formula & functional & remark & result \\
\hline
gas-phase reaction SbH2(OEt) → SbH2(OH) + C2H4 & CCSD(T)//PBE0-D3(BJ) & not checked against measurements & enthalpy of activation at 298 K (one step) 260.3 kJ mol⁻¹ \\
the gas-phase reaction SeHCl → Se + HCl & ωB97M-V & not checked against measurements; the products need a change of spin & enthalpy of activation at 298 K (one step) 194.7 kJ mol⁻¹; Gibbs activation energy of the one-step reaction at 298 K and 1 bar 194 kJ mol⁻¹; Gibbs activation energy of the one-step reaction at 500 K and 1 bar 194 kJ mol⁻¹; Gibbs activation energy of the one-step reaction at 700 K and 1 bar 194 kJ mol⁻¹; one-step activation entropy at 298 K and 1 bar 2 J/(mol K) \\
gas-phase reaction TiEt4 + NH3 → TiEt3(NH2) + C2H6 & CCSD(T)//PBE0-D3(BJ) & not checked against measurements; the barrier from the reactants' complex may be much higher & H$_{TS}$ − ΣH(separated reactants) at 298 K, one step 39.4 kJ mol⁻¹ \\
gas-phase reaction ZrCl3(NHEt) → ZrHCl3 + HN=CHMe & PBE0-D3(BJ) & not checked against measurements; the saddle lies below the separated products & enthalpy of activation at 298 K (one step) 164.4 kJ mol⁻¹; one-step activation entropy at 298 K and 1 bar -14 J/(mol K) \\